Computed values

Within PBEsol, Si: the Si(001) surface with 1 Cl, 1 F and 2 H added, structure 48e024 is found to have an energy relative to the starting structure of -2.58 eV.